DFT results

ScInS₃ (Cmc2₁) | r²SCAN's bands fitted to HSE06's (with spin-orbit coupling) | input bandgap (HSE06+SOC) 2.79 eV
BaIn₂As₂ (P2/m), temperature: 300, bands: hse06, carriers: electrons, doping: 18 | r²SCAN's bands fitted to HSE06's (with spin-orbit coupling) | input bandgap (HSE06+SOC) 0.61 eV
Sr₃Ga₂P₄ (C2/c) | r²SCAN's bands fitted to HSE06's (with spin-orbit coupling) | input bandgap (HSE06+SOC) 1.76 eV
rock-salt calcium monotelluride (Fm3̄m) | r²SCAN's bands fitted to HSE06's (with spin-orbit coupling) | input bandgap (HSE06+SOC) 1.98 eV
Ag2BeSiTe4 (I-4) | r²SCAN's bands fitted to HSE06's (with spin-orbit coupling) | input bandgap (HSE06+SOC) 1.53 eV
alpha-Al₄SiC₄ | r²SCAN's bands fitted to HSE06's (with spin-orbit coupling) | input bandgap (HSE06+SOC) 1.93 eV
Cu₂AlBSe₄ (I4̄) | r²SCAN's bands fitted to HSE06's (with spin-orbit coupling) | input bandgap (HSE06+SOC) 2.58 eV
LaZrO₂N (Pnma) | r²SCAN's bands fitted to HSE06's (with spin-orbit coupling) | input bandgap (HSE06+SOC) 2.84 eV
Ag₂ZnSiTe₄ (I4̄) | r²SCAN's bands fitted to HSE06's (with spin-orbit coupling) | input bandgap (HSE06+SOC) 1.55 eV
stannite-type Cu₂ZnSiTe₄ | r²SCAN's bands fitted to HSE06's (with spin-orbit coupling) | input bandgap (HSE06+SOC) 0.83 eV
Cu₂HgSiS₄ (I4̄2m), temperature: 600, bands: hse06, carriers: holes, doping: 19 | r²SCAN's bands fitted to HSE06's (with spin-orbit coupling) | input bandgap (HSE06+SOC) 1.56 eV
Ca₆Sn₂NF (Fm3̄m) | r²SCAN's bands fitted to HSE06's (with spin-orbit coupling) | input bandgap (HSE06+SOC) 0.51 eV
Mg₄ZnSe₅ (P2₁), temperature: 900, bands: hse06, carriers: electrons, doping: 19 | r²SCAN's bands fitted to HSE06's (with spin-orbit coupling) | input bandgap (HSE06+SOC) 3.34 eV
Na₃CuTe₂ (Pnma), temperature: 600, bands: hse06, carriers: electrons, doping: 19 | r²SCAN's bands fitted to HSE06's (with spin-orbit coupling) | input bandgap (HSE06+SOC) 1.60 eV
AgGaSeS (Cc) | r²SCAN's bands fitted to HSE06's (with spin-orbit coupling) | input bandgap (HSE06+SOC) 1.84 eV
Sr₂SeS (R3̄m) | r²SCAN's bands fitted to HSE06's (with spin-orbit coupling) | input bandgap (HSE06+SOC) 3.08 eV
rock-salt MgSe (Fm-3m) | r²SCAN's bands fitted to HSE06's (with spin-orbit coupling) | input bandgap (HSE06+SOC) 2.51 eV
Cu2InGaO4 (P-3m1) | r²SCAN's bands fitted to HSE06's (with spin-orbit coupling) | input bandgap (HSE06+SOC) 1.86 eV
Ge4Te3Se (R3m) | r²SCAN's bands fitted to HSE06's (with spin-orbit coupling) | input bandgap (HSE06+SOC) 0.42 eV
Al₂BiSb (I4̄2d) | r²SCAN's bands fitted to HSE06's (with spin-orbit coupling) | input bandgap (HSE06+SOC) 0.86 eV
Ca₃Ga₂P₄ (C2/c) | r²SCAN's bands fitted to HSE06's (with spin-orbit coupling) | input bandgap (HSE06+SOC) 1.66 eV
SnSe₅ (C2/m) | r²SCAN's bands fitted to HSE06's (with spin-orbit coupling) | input bandgap (HSE06+SOC) 1.07 eV
CuAlGeSe4 (I-4) | r²SCAN's bands fitted to HSE06's (with spin-orbit coupling) | input bandgap (HSE06+SOC) 1.95 eV
In₂AlP₃ (I4̄m2) | r²SCAN's bands fitted to HSE06's (with spin-orbit coupling) | input bandgap (HSE06+SOC) 2.07 eV
cobalt sulfoantimonide (P2₁3) | r²SCAN's bands fitted to HSE06's (with spin-orbit coupling) | input bandgap (HSE06+SOC) 1.32 eV
AgIn₂AsTe₂ (Cc), temperature: 600, bands: hse06, carriers: electrons, doping: 19 | r²SCAN's bands fitted to HSE06's (with spin-orbit coupling) | input bandgap (HSE06+SOC) 0.50 eV
Cu₂BeGeS₄ (I4̄2m) | r²SCAN's bands fitted to HSE06's (with spin-orbit coupling) | input bandgap (HSE06+SOC) 1.53 eV
Cd₄TeSe₃ (I4̄2m), temperature: 300, bands: hse06, carriers: electrons, doping: 19 | r²SCAN's bands fitted to HSE06's (with spin-orbit coupling) | input bandgap (HSE06+SOC) 1.30 eV
Sc₂GeI₂ (R3̄m) | r²SCAN's bands fitted to HSE06's (with spin-orbit coupling) | input bandgap (HSE06+SOC) 0.26 eV
ternary skutterudite Ge₃Ir₂Se₃ (R3̄) | r²SCAN's bands fitted to HSE06's (with spin-orbit coupling) | input bandgap (HSE06+SOC) 1.42 eV
Ga4Se3S (P21/m), temperature: 600, bands: hse06, carriers: holes, doping: 19 | r²SCAN's bands fitted to HSE06's (with spin-orbit coupling) | input bandgap (HSE06+SOC) 1.99 eV
zinc-blende beryllium polonide | r²SCAN's bands fitted to HSE06's (with spin-orbit coupling) | input bandgap (HSE06+SOC) 1.37 eV